Simulation summary

DFT (LDA) gives MnSnS4 [P2/m] (magnetic ordering: ferromagnetic) a density of states within about 0.4 eV of the Fermi level of 0.272 states/eV per atom, a spin polarisation near the Fermi level of -14.75 % and a largest spin moment on one atom of 2.826 μB. SOGGA predicts that MnGa2Al6 [P-6] has a density of states within about 0.4 eV of the Fermi level of 0.414 states/eV per atom and an energy relative to the P-62m order with 0% unlike pairs of 66.80 meV/atom. DFT (LDA) predicts that Sn5S2Se4Te4 [P3m1] has a density of states within about 0.4 eV of the Fermi level of 0.380 states/eV per atom. DFT (PBEsol) predicts that Sn3Pb3C4Ge2 [Pmm2] has a density of states within about 0.4 eV of the Fermi level of 0.183 states/eV per atom. rev-vdW-DF2 gives NbWSe2Te2 [P3m1] (remark: doubtful: the average over energy may be far from the value at the Fermi level itself, and can even change the other way) a density of states within about 0.4 eV of the Fermi level of 0.498 states/eV per atom. DFT (r2SCAN) gives TaCo5 [Cmmm] (magnetic ordering: ferromagnetic) a density of states within about 0.4 eV of the Fermi level of 0.730 states/eV per atom, a spin polarisation near the Fermi level of -57.65 % and a largest spin moment on one atom of 1.716 μB. DFT (LDA) predicts that SnTaVS6 [P312] has a density of states within about 0.4 eV of the Fermi level of 0.503 states/eV per atom, a spin polarisation near the Fermi level of 43.63 % and a largest spin moment on one atom of 0.852 μB. rev-vdW-DF2 gives HfTi3MoS10 [P3m1] a density of states within about 0.4 eV of the Fermi level of 0.310 states/eV per atom. BEEF-vdW predicts that La2CoIr3B4C2 [P42/nnm] has a density of states within about 0.4 eV of the Fermi level of 0.570 states/eV per atom. DFT (r2SCAN) predicts that Hf2MoSiC4 [P3m1] (P3m1 order with 20% unlike pairs) has a density of states within about 0.4 eV of the Fermi level of 0.339 states/eV per atom and an energy relative to the P3m1 order with 40% unlike pairs of 9.169 meV/atom. DFT (r2SCAN) predicts that Ba4IrSe6 [R-3c] has a density of states within about 0.4 eV of the Fermi level of 0.667 states/eV per atom. hybrid DFT (HSE06) predicts that Nb4Ru4CN3 [I4mm] has a density of states within about 0.4 eV of the Fermi level of 0.356 states/eV per atom. rVV10 gives Zr4S5Se2Te [P3m1] (under 8 GPa pressure) (remark: doubtful: the average over energy may be far from the value at the Fermi level itself, and can even change the other way) a density of states within about 0.4 eV of the Fermi level of 0.439 states/eV per atom. optB86b-vdW predicts that Sn4NO [I41md] has a density of states within about 0.4 eV of the Fermi level of 0.365 states/eV per atom. DFT (r2SCAN) gives TiCuAu [P6/mmm] a density of states within about 0.4 eV of the Fermi level of 0.702 states/eV per atom. vdW-DF2 gives Nb2MoWPt2Al10 [Fmm2] (under 5 GPa pressure) a density of states within about 0.4 eV of the Fermi level of 0.469 states/eV per atom. DFT (r2SCAN) predicts that CoIrAl [F-43m] (up-up-down spin configuration) has a density of states within about 0.4 eV of the Fermi level of 0.424 states/eV per atom, a spin polarisation near the Fermi level of -17.79 %, a largest spin moment on one atom of 2.049 μB and an energy relative to the parallel start of 27.22 meV per Co atom. hybrid DFT (HSE06) gives FeRuZn6 [Cmcm] a density of states within about 0.4 eV of the Fermi level of 0.159 states/eV per atom and a largest spin moment on one atom of 2.761 μB. OFR2 gives Ba4CuAgAu2O8 [I4/mmm] (at 10 GPa) (remark: doubtful: the average over energy may be far from the value at the Fermi level itself, and can even change the other way) a density of states within about 0.4 eV of the Fermi level of 0.569 states/eV per atom. DFT (r2SCAN) predicts that MnCo5Tl6 [Cmmm] (+2% biaxial strain in the (001) plane, other dimensions held) has a density of states within about 0.4 eV of the Fermi level of 0.639 states/eV per atom, a spin polarisation near the Fermi level of -46.47 % and a largest spin moment on one atom of 4.194 μB. DFT (PBEsol) predicts that RhSn4 [P3121] (+2% biaxial strain in the (11-20) plane, other dimensions held) has a density of states within about 0.4 eV of the Fermi level of 0.354 states/eV per atom, an energy relative to the unstrained cell of 10.61 meV/atom and a mean in-plane stress, positive in tension of 3.539 GPa. DFT (PBEsol) predicts that Fe3PdTe8 [C2/m] has a density of states within about 0.4 eV of the Fermi level of 0.890 states/eV per atom, a spin polarisation near the Fermi level of -39.10 % and a largest spin moment on one atom of 1.092 μB. r²SCAN+rVV10 gives W4Cr9 [R-3m] (-2.4% biaxial strain parallel to (0001)) a density of states within about 0.4 eV of the Fermi level of 0.998 states/eV per atom, an energy relative to the unstrained cell of 26.58 meV/atom and a mean in-plane stress, positive in tension of -14.28 GPa. vdW-DF-C09 predicts that LaSbS [Pmmn] (same cell size and shape as LaAsS) (remark: doubtful) has a density of states within about 0.4 eV of the Fermi level of 0.103 states/eV per atom. DFT (PBEsol) predicts that Nb6Ni7 [R-3m] has a density of states within about 0.4 eV of the Fermi level of 1.105 states/eV per atom. HISS predicts that Co6Li2CdSi3 [Cmmm] (same cell size and shape as Co6Zn2CdSi3) (remark: doubtful: the cells may be in different spin or electronic states, so their differences needn't come from the stated change) has a density of states within about 0.4 eV of the Fermi level of 0.230 states/eV per atom. DFT (r2SCAN) gives Mn2CoPd9 [I4/mmm] (I4/mmm-type order, 56% pairs of dissimilar atoms) a density of states within about 0.4 eV of the Fermi level of 0.774 states/eV per atom, a spin polarisation near the Fermi level of -29.28 % and a largest spin moment on one atom of 4.082 μB. PBEsol+SOC predicts that Sc4ZrTaCo6 [I4/mmm] has a density of states within about 0.4 eV of the Fermi level of 0.751 states/eV per atom, a largest spin moment on one atom of 0.682 μB and a largest orbital moment on one atom, in size of 0.038 μB. r²SCAN-L gives AlInBi4Se8 [P2/m] (uniaxial strain ε = +2% along [100]) a density of states within about 0.4 eV of the Fermi level of 0.373 states/eV per atom. DFT (PBEsol) predicts that Sr3Ag2Zn2P4 [P-3m1] has a density of states within about 0.4 eV of the Fermi level of 0.115 states/eV per atom. DFT (r2SCAN) gives Ti15In6Bi2As [Fmmm] a density of states within about 0.4 eV of the Fermi level of 0.823 states/eV per atom. vdW-DF-cx predicts that Ti8CdCu3 [C2/m] (uniaxial strain ε = -1.2% along [001]) has a density of states within about 0.4 eV of the Fermi level of 0.873 states/eV per atom.